First-principles data

Crystal; Symmetry; Method; Remark; Result
RhCu2Al; I4/mmm; PBEsol; without LO-TO splitting; highest-frequency Γ mode without LO–TO splitting 296 1/cm
TeSe2; C2/m; r²SCANh; -; calculated lowest direct bandgap 1.233 eV